Calculated properties

| compound | functional | remark | energy of a surface-bond-breaking form relative to the ground-state intact form [eV] |
|---|---|---|---|
| Cu_5/NH-TiN(111) (full NH layer on the next N sites) | r2SCAN+rVV10 | an idealized termination; this method missed its lab check; reactions weren't searched for, so a lower one may exist | -1.42 |